DFT results

[r2SCAN+rVV10] SrVS3 in P63/mmc, on the lattice of BaVS3: density of states within about 0.2 eV of the Fermi energy = 0.505 states/eV per atom, degree of spin polarisation around EF = 93.14 %, largest local magnetic moment (spin contribution) = 1.165 Bohr magnetons
[PBE] CsCl-type LiHg, -0.75% uniaxial strain parallel to [110]: density of states within about 0.2 eV of the Fermi energy = 0.298 states/eV per atom, Fermi velocity averaged over the Fermi surface = 12.09 10⁵ m/s, energy difference ΔE with respect to the unstrained lattice = 0.148 meV atom⁻¹, uniaxial stress σ (positive in tension) = -0.370 GPa
[PBE] Na2AgSn in P63/mmc: density of states within about 0.2 eV of the Fermi energy = 0.559 states/eV per atom
[PW91] PtAg3 in Pm-3m: density of states within about 0.2 eV of the Fermi energy = 0.326 states/eV per atom, Fermi velocity averaged over the Fermi surface = 8.687 10⁵ m/s
[LDA] PtAl2 in I4/mcm: density of states within about 0.2 eV of the Fermi energy = 0.404 states/eV per atom
[RPBE] In4AlPSb4 in P4mm, at 2 GPa: density of states within about 0.2 eV of the Fermi energy = 0.422 states/eV per atom
[PBEsol] AuSn8Sb in C222, biaxial ε∥ = +1.5%, (100) plane (remark: doubtful): density of states within about 0.2 eV of the Fermi energy = 0.526 states/eV per atom
[PBE] CoAl5 in P2/m: density of states within about 0.2 eV of the Fermi energy = 0.381 states/eV per atom
[PBE] Ti2HfCN2 in Imm2: density of states within about 0.2 eV of the Fermi energy = 0.375 states/eV per atom
[PBEsol] FePdNi in Imm2, -2% uniaxial strain parallel to [010]: density of states within about 0.2 eV of the Fermi energy = 0.714 states/eV per atom, Fermi velocity averaged over the Fermi surface = 3.721 10⁵ m/s, degree of spin polarisation around EF = -56.41 %, largest local magnetic moment (spin contribution) = 2.865 Bohr magnetons, energy difference ΔE with respect to the unstrained lattice = 1.291 meV atom⁻¹, uniaxial stress σ (positive in tension) = -1.520 GPa
[vdW-DF-cx] AuCdSn2 in P-3m1: density of states within about 0.2 eV of the Fermi energy = 0.347 states/eV per atom, Fermi velocity averaged over the Fermi surface = 8.711 10⁵ m/s
[WC] W3Ag in Cmmm: density of states within about 0.2 eV of the Fermi energy = 0.607 states/eV per atom, Fermi velocity averaged over the Fermi surface = 5.441 10⁵ m/s
[LDA] Au3Sn in P-6m2, pressure: 10 GPa: density of states within about 0.2 eV of the Fermi energy = 0.305 states/eV per atom, Fermi velocity averaged over the Fermi surface = 11.48 10⁵ m/s
[PBEsol] LiCdPtSn in F-43m: density of states within about 0.2 eV of the Fermi energy = 0.250 states/eV per atom, Fermi velocity averaged over the Fermi surface = 10.26 10⁵ m/s, modulus of rigidity (Hill average) = 30.01 GPa, Young's modulus (Voigt–Reuss–Hill average) = 81.85 GPa, elastic constant C11 = 115.0 GPa, elastic constant C12 = 92.41 GPa
[r2SCAN] RbLiAu2 in P4/mmm, at 4 GPa: density of states within about 0.2 eV of the Fermi energy = 0.192 states/eV per atom
[PBEsol] Zr3Ag3Zn2 in Pmm2: density of states within about 0.2 eV of the Fermi energy = 0.561 states/eV per atom
[GFN1-xTB (tight binding)] 2H-niobium disulfide: density of states within about 0.2 eV of the Fermi energy = 1.459 states/eV per atom
[PBE] Ni3PSn2Cl in R3m, +2% uniaxial strain parallel to [11-20]: density of states within about 0.2 eV of the Fermi energy = 0.489 states/eV per atom, energy difference ΔE with respect to the unstrained lattice = 1.374 meV atom⁻¹, uniaxial stress σ (positive in tension) = 1.348 GPa
[PBE+D4] CuGaSSe, ultrathin sheet: density of states within about 0.2 eV of the Fermi energy = 0.610 states/eV per atom
[LDA] CdCoS2 in R3m: density of states within about 0.2 eV of the Fermi energy = 0.696 states/eV per atom, Fermi velocity averaged over the Fermi surface = 3.120 10⁵ m/s, degree of spin polarisation around EF = -1.67 %, largest local magnetic moment (spin contribution) = 1.217 Bohr magnetons
[PBE] Sc2PdO3S in P-6m2: density of states within about 0.2 eV of the Fermi energy = 0.482 states/eV per atom
[PBE] SnHfS4 in Cmmm: density of states within about 0.2 eV of the Fermi energy = 0.064 states/eV per atom
[PBEsol] BaNi2As2 in C2/m, biaxial ε∥ = +0.8%, (001) plane: density of states within about 0.2 eV of the Fermi energy = 0.703 states/eV per atom, energy difference ΔE with respect to the unstrained lattice = 1.042 meV atom⁻¹, avg. in-plane stress (+ = tension) = 1.071 GPa
[LDA] InBAs2 in R3m: density of states within about 0.2 eV of the Fermi energy = 0.093 states/eV per atom